First-principles data

- saddle point for the gas-phase Si(CH3)2(OH)2 + H2O → Si(CH3)(OH)3 + CH4 protonolysis reaction, reaction path with spin multiplicity 1: ωB97X-D3(BJ) magnitude of the imaginary wavenumber 1280 cm⁻¹, Si–H bond length (additional bond between the reactants) 1.82 angstrom, order of the additional silicon-hydrogen bond between the two reacting species from Mayer analysis 0.14, sum of Hirshfeld charges on the atoms of the first reactant 0.00 e
- beta-Ga2O3 in C2/m, V on Ga's site, octahedral Ga site, charge +2, no free-carrier scattering, 1e20 defects/cm³, axes b < c < a: r2SCAN + T-matrix and Boltzmann transport (remark: this method missed its lab check on dopants that give free carriers; the defect's scattering is probably a little low; the change in the bonds probably reaches beyond the atoms calculated) lattice thermal conductivity κ_lat in the [100] direction at room temperature 12.0 W/m-K, κL along b at room temperature 18.1 W/m-K, lattice thermal conductivity perpendicular to the ab plane at room temperature 15.3 W/m-K
- monoclinic ZrO2 in P21/c, Ag on Zr's site, charge +2, spin 1/2, about C1 symmetry, nucleus: O with 3 Zr at 2.07 to 2.13 Å, 2.67 Å from the atom with the most spin: HSE06 hybrid DFT (remark: a lower, rearranged state exists) ¹⁷O A_iso -8.82 MHz, anisotropic part b of the ¹⁷O hyperfine interaction (A∥ = a_iso + 2b) -11.1 MHz, N↑ − N↓ in the atom's Voronoi cell 0.064 electrons, s-orbital spin population in the atom's PAW sphere 0.002 electrons, site-projected net spin of p character (PAW sphere) 0.057 electrons
- CH3C(CH2)(CH3)N* scission to CH3C(CH2)CH3* + N* on Si-terminated Mo3Si (110) precovered by 14.8 N nm⁻², simulation cell of 1.35 nm² in the surface plane: rev-vdW-DF2 (remark: this method missed its lab check on clean surfaces' barriers; the surface itself rearranges; the layer rearranges into a lower form than its reference; the layer has a lower arrangement that the search missed; counts from the reactant's rearranged layer; the top may be too high, as its layer is in a higher form than the reactant's; may include a further rebuilding of the surface; no saddle, and the path may rise further) activation energy along the proposed path, from the adsorbed reactant 1.77 eV, proposed-path E_max relative to infinitely separated product adsorbates 0.16 eV
- amorphous InGaZnO4 (cooled at 3 K/ps), Zn atom (bonded to 4 O; 3.46 Å from the defect) at interstitial H (charge -1; as H on metal; nearest metals Ga at 1.8 Å, In at 1.9 Å, Ga at 2.6 Å, In at 2.8 Å and Zn at 3.5 Å): r2SCAN meta-GGA (remark: not checked against measurements; a learned potential made the glass; usually not the lowest form at this charge; includes a lasting rearrangement of the glass; without the cell's charged background, about 0.2 eV higher per unit of positive charge; with the core hole its sign may differ) initial-state Zn 1s core-level shift (CLS) from the mean Zn binding energy in the defect-free film -0.01 eV, Zn 1s binding energy shift without final-state effects, relative to the same atom in the absence of the defect 0.06 eV
- α-AlF3(01-12) with one extra AlF3 formula unit, reaction Al* + 3 F* + 3 Hdmae(g) → Al(dmae)3(g) + 3 HF(g) (dmae = 2-dimethylaminoethoxide) at the added Al atom (originally bonded to 5 F), lateral cell area of 1.92 nm²: ωB97M-V//r2SCAN+rVV10 (remark: r2SCAN+rVV10 missed its lab check on which materials etch) energy change of the overall reaction per etched atom 3.01 eV
- C interstitial near the polar-face interfaces of SiO2 on 4H-SiC, model 3, 4H-SiC (0001) Si-face/SiO2, interface 1, 1.9 Å into the 4H-SiC, charge +2 bonded to 1 C and 2 Si, charge -2 bonded to 4 Si: HSE06 hybrid DFT (remark: one site in one model; the defect moves or rebonds away from this site; its depth differs with its charge) total spin magnetisation in charge state -2 0.00 μ_B, distance from the C atom to its nearest bonded neighbor, Si, in the -2 charge state 1.843 angstrom, Q(C) from IAO analysis, charge state -2 -1.06 e
- ordered Ga0.875Al0.125As in F-43m, Mo incorporated on the Ga sublattice, ordered alloy, Wyckoff position 4a, coordinated by 4 As at an average distance of 2.46 Å: DD-RSH-CAM highest thermodynamically stable charge state 1 e, lowest value of q among the stable charge states -1 e
- α-Al2O3 in R-3c, Tc on Al's site, net spin 3 μB at charge +1 and 2 μB at charge 0: DD-r2SCAN (remark: such values missed their lab check) PL FWHM (0 K, electron capture, initial charge +1) 0.75 eV, full width at half maximum of the emission band at 0 K for hole capture at charge 0 0.75 eV
- CaO:Mg (rock salt, 4 Mg_Ca in 16 f.u.), one SQS configuration, stress-free cell, SG Cm, axes ordered a ≤ b ≤ c (pseudocubic), single domain, 0 K, fixed strain: DFT-LDA (remark: the same calculation in r2SCAN+rVV10 missed its lab check) isotropic average of the static dielectric tensor 21.5, static dielectric constant along a 16.6, total (electronic + ionic) dielectric constant along b 16.6, c-axis static κ 31.4
- GeH4/monoclinic HfO2(001) adsorption system, bare surface, coverage 0.95 per nm², reacted: split into GeH3 (on O) and H (on Hf), 1 Ge-H bond opened: ωB97M-V//r2SCAN+rVV10 (remark: not checked against measurements; the surface is metastable, as it has a lower form; other products may be lower) reactive chemisorption energy, gas-phase reference (negative = exothermic) -1.10 eV
- gas-phase CpH-elimination reaction Rh(cod)Cp + PH3 → Rh(PH2)(cod) + CpH, cod: 1,5-cyclooctadiene: PW6B95-D3(BJ)//ωB97X-D3(BJ) (remark: the same calculation in ωB97M-V missed its lab check on activation energies; the saddle lies below the separated products) Δ‡H at 298 K (singlet PES, referenced to separated reactants) 111.8 kJ/mol
- amorphous In-Zn oxide (In:Zn = 2:1), O atom (bonded to 4 In; 2.88 Å from the defect) at an O vacancy holding one H (charge +1; as H on metal; the missing O was bonded to 3 In; nearest metals In at 2.0 Å, In at 2.3 Å, In at 2.4 Å, In at 3.1 Å and In at 3.2 Å): HSE06 on r2SCAN geometries (remark: such values missed their lab check; a learned potential made the glass; the structure isn't a minimum in HSE06) ¹⁷O QCC (C_Q) -2.85 MHz
- titanium monosilicide in Pnma, interstitial Br (Br(i)) diffusion, Br on the Si site with that Si atom displaced, slowest direction, along [001]: r2SCAN + harmonic transition-state theory (remark: not checked against measurements; the lowest interstitial has a host atom off its site, which may take a high barrier to reach; in the undisturbed crystal it would dissolve less, bind to vacancies more strongly and perhaps move faster; the small cell strains the interstitial, raising its energy; the small cell strains the saddle, raising its energy; one saddle of the network is mostly a move of host atoms, with an assumed prefactor; most of the impurity would be trapped at vacancies, so a measured diffusivity would be lower; reaching this path from the most stable site may cost more) common logarithm of the diffusion constant in m² s⁻¹ at 100 °C -30.8, common logarithm of the diffusion constant in m² s⁻¹ at 400 °C -20.2, common logarithm of the diffusion constant in m² s⁻¹ at 800 °C -15.3, effective activation energy of diffusivity, −kB d(ln D)/d(1/T), at 400 °C 1.75 eV, log₁₀ of the diffusivity prefactor in m²/s at 400 °C -7.1
- Mg substituting for Ta in amorphous TaB2, mean across local environments, one per site: r2SCAN meta-GGA (remark: a learned potential made the glass) Bader charge on the Mg atom 1.66 e, volume enclosed by the zero-flux surfaces around Mg 4.8 Å3, magnetic moment of the magnesium atom, m(Mg) 0 μ_B, minimum interatomic distance to Mg 2.25 angstrom
- α-cristobalite SiO2(101) surface with 4.9 single silanols/nm², etch step (*NH)SiF2(CH3) + HF(g) + NH3(g) → *NH2 + NH3(g) + SiF3(CH3)(g) (HF breaking the last Si-N back bond, with NH3 as the proton's relay), periodic slab with a lateral area of 1.63 nm²: RPBE//r2SCAN+rVV10 (remark: not checked against measurements; a proton is already shared or passed in the adsorbed state) E(slab with both reactants co-adsorbed) − E(slab) − ΣE(isolated molecules) -0.93 eV
- niobium(IV) carbide in Fm-3m, Li solute, element-rich limits at μi = μi(pure element) or where a vacancy formation energy reaches zero, other compounds neglected: r2SCAN meta-GGA (remark: this method missed its lab check; may not be converged with the cell's size; this route is in doubt) equilibrium activation energy for diffusion by the Nb vacancy mechanism, relative to its most stable site (Nb-rich limit) 7.60 eV, equilibrium activation energy for diffusion by the Nb vacancy mechanism, relative to its most stable site (C-rich limit) 7.54 eV
- Si dangling-bond defect of the Si_2O≡Si type near the interface of HfO2 on Si(001), 0.6 Å into the Si from interface 2, the lower (001) face of Si against HfO2, total charge 0, reaction: Si• + HCl → Si-Cl + H: LC-ωPBE (remark: one path at one site in one model; not checked against measurements) E(separated products) − E(separated reactants) 0.30 eV
- wurtzite beryllium monoxide, F incorporated on the O sublattice, charge -1, atom: O with 3 Be at 1.57 Å, 5.1 Å from the defect: HSE06 ΔSCF on r2SCAN geometries (remark: such values missed their lab check) O 1s core-level binding energy shift from the defect-free crystal -1.74 eV
- a-In–Ga–Zn–O with cation ratio In:Ga:Zn = 1:1:2, Ga atom (neighbours O at 1.82, 1.82, 1.86 and 1.88 Å; nearest metal In at 2.95 Å), non-defective cell, melt-quench realization 7: LAK ΔSCF on r2SCAN geometries (remark: not checked against measurements; a learned potential made the glass) XPS chemical shift ΔEb of the Ga 2p level relative to its mean in the defect-free film -0.14 eV
- amorphous Ga-Zn oxide (Ga:Zn = 1:5), Zn atom (bonded to 4 O; 2.96 Å from the defect) at interstitial H (charge -1; as H on metal; nearest metals Zn at 1.7 Å, Zn at 1.8 Å, Zn at 2.9 Å, Zn at 3.0 Å and Ga at 3.1 Å): r2SCAN meta-GGA (remark: not checked against measurements; a learned potential made the glass; usually not the lowest form at this charge; without the cell's charged background, about 0.2 eV higher per unit of positive charge; with the core hole its sign may differ) initial-state Zn 1s core-level shift (CLS) from the mean Zn binding energy in the defect-free film -0.01 eV, Zn 1s binding energy shift without final-state effects, relative to the same atom in the absence of the defect -0.17 eV
- unpassivated Si(100) with a p(2×2) buckled-dimer reconstruction, reaction Si2Cl6 → SiCl3* + SiCl3* (dissociative adsorption; SiCl3 = trichlorosilyl), periodic cell with a 1.18 nm² cross section: RPBE//r2SCAN+rVV10 (remark: not checked against measurements) E(product) − E(separated reactants) -1.29 eV, ΔE_rxn relative to the separated reactants, best site found -1.39 eV
- orthorhombic antimony(III) selenide, interstitial O, using elemental reference phases for the atomic chemical potentials: HSE06 hybrid DFT (remark: a lower state may be missing; not checked against measurements) midgap formation energy -0.50 eV, thermodynamically stable charge state at EF = E_VBM + Eg/2 -2 e, formation energy (charge +2, Fermi level at VBM) -1.07 eV, formation energy (charge 0, Fermi level at VBM) -0.31 eV, formation energy (charge -2, Fermi level at VBM) 0.94 eV
- clean Ru(10-10) surface after uptake of 8.7 Br atoms/nm², reaction 1/2 Br2(g) → Br(surface), lateral cell area of 0.92 nm²: r2SCAN+rVV10 (remark: this method missed its lab check; r2SCAN+rVV10's magnetism here may be an artefact) mean reaction energy between zero coverage and this coverage -2.39 eV, mean energy change of the reaction on going from 6.5 nm⁻² to this coverage -1.91 eV
- clean (110) facet of rutile-structured TiO2, ligand transfer O* + PCl3 → O-PCl2* + Cl*, which hands Cl to a top Ti atom (originally bonded to 5 O), lateral cell area of 1.15 nm²: r2SCAN+rVV10 (remark: not checked against measurements; its electronic state is in doubt; sensitive to the slab's thickness; the surface has already gained unpaired spins) pre-reaction adsorption energy, negative for a bound state -0.84 eV
- sinoite (disilicon dinitride oxide), complex formed by B incorporated on the Si sublattice and B incorporated on the Si sublattice, charge state -1, total spin 1/2, approximate point group C1: r2SCAN on HSE06 geometries total spin population on the B atoms -0.03 electrons, total spin population on the N atoms 0.93 electrons, total spin population on the O atoms 0.09 electrons, total spin population on the Si atoms 0.01 electrons
- gas-phase dissociative electron attachment e⁻ + InCpCl2 → InCpCl⁻ + Cl: PBE0-D3(BJ)//ωB97X-D3(BJ) (remark: not checked against measurements) reaction threshold energy from thermochemistry at 0 K 0.64 eV
- single-layer α-In2Se3-structured In2SeTe2 with atomic planes Se/In/Te/In/Te from the bottom up, relative to the fourfold-metal-below polar form, a polar AbBaC stacking on its own relaxed lattice: DFT-LDA (remark: not checked against measurements; rough, as the gap is nearly or fully closed; the gap closes away from the polar form, so it's sensitive to the k-mesh) total energy minus that of the polar structure 7.67 meV per 5-atom cell
- amorphous In-Zn oxide (In:Zn = 5:1), O atom (bonded to 3 In and 1 Zn; to 3 In without the defect; 2.89 Å from the defect) at interstitial H (charge -1; as a hydroxyl; nearest metals In at 2.7 Å, In at 2.7 Å, In at 2.9 Å, In at 3.3 Å and In at 3.3 Å): LAK on r2SCAN geometries (remark: such values missed their lab check; a learned potential made the glass; metals trap two of the electrons, and in HSE06 such forms are almost never as stable as charge +1; includes a lasting rearrangement of the glass) ¹⁷O QCC (C_Q) -3.25 MHz
- oxidation of the Si–Si bond in the silicon cluster model SiF3-SiH(SiH3)2 by HO2⁻ in aqueous solution, 3 further explicit waters, etchant at 1 mol/L, a second alternative to the lowest path found, multistep oxidation: LC-ωPBE-D3(BJ)/SMD//B3LYP-D4 (remark: this method missed its lab check; rough, as a constrained structure stands in for a saddle) activation free energy at 25 °C (largest rise from the reactants or any earlier minimum) 76.6 kJ/mol
- first intermediate in the aqueous oxidation of the Ge-Si bond of Ge(OSiH3)2(SiH3)-SiH3 (a cluster model of SiGe under its native oxide) by H2O2, 3 further explicit waters, etchant at 1 mol/L, multistep oxidation; at this point: with the bond whole: B3LYP-D4/C-PCM Ge–Si(leaving group) distance 2.421 angstrom
- (CH3)2NNH2* → N(CH3)2* + NH2* elementary step on molybdenum (110) with 2.3 acac ligands per square nanometre, 1.75 nm² cell, acac: acetylacetonate: harmonic transition-state theory on RPBE//rev-vdW-DF2 (remark: the layer has a lower arrangement that the search missed; may be too fast, as any rise to the separated fragments isn't counted; the reactant is unbound in this method, so this means little) log10 of the forward rate coefficient in s⁻¹ at 200 °C 9.4, log10 of the forward rate coefficient in s⁻¹ at 300 °C 10.1, log10 of the forward rate coefficient in s⁻¹ at 400 °C 10.6